Computed values

When AgC4PN4F2 [Pbcm] is calculated with r2SCAN meta-GGA, the VB1–VB2 splitting is 0.00 eV. We ran r2SCAN+rVV10 on PtCOCl2 [P4_2/m] and found that its VB1–VB2 splitting is 0.08 eV. When CsRa2Nb3O10 [P4/mmm] is calculated with r2SCAN meta-GGA, the VB1–VB2 splitting is 0.00 eV. We ran r2SCAN+rVV10 on RbAgZnCl4 [P2_1/m] and found that its VB1–VB2 splitting is 0.21 eV. We ran r2SCAN+rVV10 on PtAl2Br8 [C2/m] and found that its VB1–VB2 splitting is 0.00 eV. We ran r2SCAN+rVV10 on C13H20N2O [P-1] and found that its VB1–VB2 splitting is 0.04 eV. When orthorhombic antiperovskite Ca3SiO [Pnma] is calculated with r2SCAN meta-GGA, the VB1–VB2 splitting is 0.00 eV. When Cs3Au2F [Cmcm] is calculated with r2SCAN meta-GGA, the VB1–VB2 splitting is 0.46 eV. We ran r2SCAN+rVV10 on Sr6SbAs2P [P2_1/c] and found that its VB1–VB2 splitting is 0.00 eV. We ran r2SCAN+rVV10 on C7H8N2O4S [P-1] and found that its VB1–VB2 splitting is 0.07 eV. When AuScO3 [Cmmm] is calculated with r2SCAN meta-GGA, the VB1–VB2 splitting is 0.54 eV. We ran r2SCAN+rVV10 on KLi2LaSb2 [P-3m1] and found that its VB1–VB2 splitting is 0.00 eV. We ran r2SCAN+rVV10 on C7H8Cl3N4ORe [P-1] and found that its VB1–VB2 splitting is 0.00 eV. When K4NdAc3S8 [R-3m] is calculated with r2SCAN+rVV10, the VB1–VB2 splitting is 0.00 eV. When InHCl [I4/mmm] is calculated with r2SCAN+rVV10, the VB1–VB2 splitting is 0.43 eV. We ran r2SCAN meta-GGA on SrAcON [P4/mmm] and found that its VB1–VB2 splitting is 0.00 eV.